Ba7SrGe4As8 (space group P1) by DFT-r2SCAN => mean nearest-neighbour (NN) distance of strontium for a coordination number of 7 3.343 Å
SrAlNbO5 (space group C2/c) by DFT-HSE06 => mean nearest-neighbour (NN) distance of strontium for a coordination number of 7 2.582 Å
ordered Sr0.25Ca0.75ZnO2 (space group Pm) by DFT-r2SCAN => mean nearest-neighbour (NN) distance of strontium for a coordination number of 7 2.543 Å, mean nearest-neighbour (NN) distance of calcium for a coordination number of 7 2.464 Å
ordered Sr1.5Ca0.5Al2O5 (space group P1) by DFT-HSE06 => mean nearest-neighbour (NN) distance of strontium for a coordination number of 7 2.559 Å
ordered Sr0.75Ca0.25ZnO2 (space group Pm) by DFT-r2SCAN => mean nearest-neighbour (NN) distance of strontium for a coordination number of 7 2.591 Å, mean nearest-neighbour (NN) distance of calcium for a coordination number of 7 2.506 Å
BaSr3Au6 (space group Amm2) by DFT-r2SCAN => mean nearest-neighbour (NN) distance of strontium for a coordination number of 7 3.349 Å
SrIn2O4 (space group P21/m) by DFT-HSE06 => mean nearest-neighbour (NN) distance of strontium for a coordination number of 7 2.672 Å